First-principles data

formula  symmetry  functional  states at the Fermi level [per eV per atom]
tetragonal Nb3VMn4  P4/mmm  r2SCAN  0.51
Y2In3Ge3  Pmmm  r2SCAN  0.44
tetragonal CrCuAl2  P4/mmm  r2SCAN  0.27
tetragonal Sr2Cu4SbAs3  P-4m2  r2SCAN  0.29
tetragonal Mg3MnAu12  P4/mmm  r2SCAN  0.28
BaMg3Zn2  P6/mmm  r2SCAN  0.48
Cu2AgZn6  C2/m  r2SCAN  0.18
tetragonal BaMg2PtAl  P4/mmm  r2SCAN  0.22
orthorhombic LaSn2Bi2  Cmcm  r2SCAN+rVV10  0.56
cubic Cs2AgAuCl6  Fm-3m  r2SCAN+rVV10  0.23
tetragonal Sc3FeRu2  P4/mmm  r2SCAN  0.60
tetragonal TiV4W5  P4/mmm  r2SCAN  1.01